{"formula": "m-O2Zr", "case": "Co on the Zr site (Co_Zr), defect charge +2, electron spin 5/2, point symmetry ~C1", "xc": "DD-PBE0 on HSE06 geometries", "remark": "a lower, rearranged state exists; the ground state is unsure", "net spin on all the Co atoms [electrons]": 2.48, "net spin on all the O atoms [electrons]": 2.56, "net spin on all the Zr atoms [electrons]": -0.04}
{"formula": "Si2N2O", "sg": "Cmc21", "case": "Co on Si's site, charge +1, spin 3, about C1 symmetry", "xc": "PBEsol on HSE06 geometries", "remark": "not a gapped ground state in this method", "net spin on all the Co atoms [electrons]": 2.94, "net spin on all the N atoms [electrons]": 2.32, "net spin on all the O atoms [electrons]": 0.60, "net spin on all the Si atoms [electrons]": 0.14}
{"formula": "HfO4Zr", "sg": "Pc", "case": "Co on the Hf site (Co_Hf), polar orthorhombic phase, Hf/Zr in alternating (001) planes, q = -1, S = 2, approx. C1 symmetry", "xc": "r2SCAN on HSE06 geometries", "net spin on all the Co atoms [electrons]": 3.06, "net spin on all the Hf atoms [electrons]": 0.01, "net spin on all the O atoms [electrons]": 0.91, "net spin on all the Zr atoms [electrons]": 0.02}